Crystal, Symmetry, Theory, ρ_calc [g/cc], Energy relative to competing phases [meV/atom], E_coh per atom [eV/atom], Total DOS at the Fermi energy [per eV per atom]
TaWFeB2, Cmmm, DFT-r2SCAN, 13.55, -11, 7.15, 0.34
Lu2NpSc2Pt5, Cmcm, DFT-r2SCAN, 13.50, 40, 6.20, 0.65